Computed values

## ordered GaP0.75Sb0.25 in P3m1, neutral phosphorus self-interstitial, 32 atoms per supercell, pure elements as reference
PBEsol+D3(BJ) results
remark: doubtful: it includes the strain energy of another functional's geometry
formation energy: 1.7 eV

## intermetallic Y5Ni2Sn in Fmmm, neutral missing tin atom, 32 atoms per supercell, pure elements as reference
AM05 results
remark: doubtful: it includes the strain energy of another functional's geometry
formation energy: 2.9 eV

## HfPt5Al in P4/mmm, neutral Al interstitial, 28-atom cell, from the pure elements
PBEsol results
formation energy: -2.3 eV

## Sc6GeAs2Te3 in P-1, neutral tellurium on the scandium site (next to 1 As, 2 Ge and 3 Te), 36 atoms per supercell, pure elements as reference
PBEsol results
formation energy: 3.3 eV

## 6H-ZnS in P6_3mc, neutral missing sulfur atom (site 2 of 3), 36-site supercell, μ_Zn at the Zn-rich limit
LDA results
remark: doubtful: it includes the strain energy of another functional's geometry
formation energy: 2.5 eV

## Ca3Ag3As2Sb in P31m, neutral Ag-on-As antisite, 27-atom cell, from the pure elements
vdW-DF3-opt1 results
remark: doubtful: it includes the strain energy of another functional's geometry
formation energy: 2.6 eV

## intermetallic Ti2TaMo2 in R-3m, neutral missing titanium atom, 35 atoms per supercell, pure elements as reference
r²SCAN+rVV10 results
formation energy: 3.4 eV

## Mg3YCu8 in Cm, neutral Mg-on-Cu antisite (site 4 of 4), 36-atom cell, from the pure elements
PBEsol results
formation energy: 0.5 eV

## NbWGeSi3 in P4mm, neutral tungsten on the niobium site, 24 atoms per supercell, pure elements as reference
SevenNet-0 (machine-learned potential) results
formation energy: 0.5 eV

## NaAlPb2O6 (sodium aluminum lead oxide) in R3, neutral aluminum on the lead site (site 2 of 2), 40 atoms per supercell, pure elements as reference
PBEsol results
formation energy: -2.6 eV

## Ti3Al3Si2C4 in P-3m1, neutral aluminum on the titanium site (6-fold site), 48 atoms per supercell, pure elements as reference
WC results
remark: doubtful: it includes the strain energy of another functional's geometry
formation energy: 2.5 eV

## Tl2HgSiTe4 in I-42m, neutral Si vacancy, 32-atom cell, from the pure elements
r²SCAN results
formation energy: 2.0 eV

## ScInO3 in R3, neutral O vacancy (site 1 of 2), 40-atom cell, from the pure elements
HSE06 results
formation energy: 5.2 eV

## Sr2MgIr4Sb3 (strontium magnesium iridium antimonide) in P-4m2, neutral magnesium on the antimony site (4-fold site), 30 atoms per supercell, pure elements as reference
PET-MAD-S 1.6 (machine-learned potential) results
formation energy: 1.4 eV

## intermetallic Mg4RhPd2Ag in R-3m, neutral missing silver atom, 32 atoms per supercell, pure elements as reference
HSE06 results
remark: doubtful: it includes the strain energy of another functional's geometry
formation energy: 0.5 eV

## intermetallic MgAg6Al in P-6m2, neutral missing silver atom (site 2 of 2), 24 atoms per supercell, pure elements as reference
r²SCAN+rVV10 results
remark: doubtful: it includes the strain energy of another functional's geometry
formation energy: 1.0 eV

## intermetallic Ti6GaSn2 in P31m, neutral hydrogen at an interstitial site, 27 atoms per supercell, pure elements as reference
PET-OMat-S (machine-learned potential) results
formation energy: -0.6 eV

## Cd3B2O6 in P-1, neutral missing oxygen atom (site 3 of 6), 44 atoms per supercell, pure elements as reference
HSE06 results
remark: doubtful: it includes the strain energy of another functional's geometry
formation energy: 5.1 eV

## Al7P2As5 in Cm, neutral missing aluminum atom (site 5 of 7), 42 atoms per supercell, pure elements as reference
r²SCAN+D3(BJ) results
remark: doubtful: it includes the strain energy of another functional's geometry
formation energy: 5.3 eV

## intermetallic V15Al in Pm-3m, neutral missing vanadium atom (site 2 of 4), 32-site supercell, μ_V at the V-rich limit
r²SCAN results
formation energy: 2.3 eV

## Ti2Rh6B (titanium rhodium boride) in Fm-3m, neutral boron on the rhodium site, 36 atoms per supercell, pure elements as reference
r²SCAN results
remark: doubtful
formation energy: 1.1 eV

## AlBNP in Pmc2_1, neutral missing aluminum atom, 64 atoms per supercell, pure elements as reference
MACE-MPA-0+D3(BJ) (machine-learned potential) results
formation energy: 2.3 eV

## CrSnO4 (chromium tin oxide) in I-4m2, neutral chromium on the tin site, 30 atoms per supercell, pure elements as reference
PBEsol results
formation energy: -0.7 eV

## La2Pd3AuSb4 (lanthanum palladium gold antimonide) in P-4m2, neutral gold on the lanthanum site, 30 atoms per supercell, pure elements as reference
PBEsol results
remark: doubtful: the cell's symmetry or starting geometry may have kept it from a lower structure
formation energy: 4.4 eV